DFT (r2SCAN) gives Sr2AlSbO6 in Fm-3m a density of 5.94 g/cm³, an energy above competing phases of -28 meV/atom and a cohesive energy of 5.46 eV/atom.